Computed values

crystal, space group, system, functional, result
AlAuTe2, #122, "temperature: 600, bands: hse06, carriers: holes, doping: 19", "AMSET without the carriers' screening of phonons (r2SCAN's bands fitted to HSE06's, with spin-orbit coupling)", "AMSET thermopower at 600 K for 10¹⁹ cm⁻³ hole doping 333 μV K⁻¹; AMSET power factor S²σ at optimal hole doping at 600 K 13.2 μW/(cm K²); p-type PF_max (AMSET, best axis, 600 K) 14.6 μW/(cm K²); thermoelectric power factor (PF) anisotropy ratio, best/worst axis, with hole doping optimized for the best axis (AMSET, T = 600 K) 1.3; ZT_max (p-type, T = 600 K, κph assumed) 0.46"
ε-Cu3Sn(021) surface, #59, -, DFT-r2SCAN, vacuum work function 4.46 eV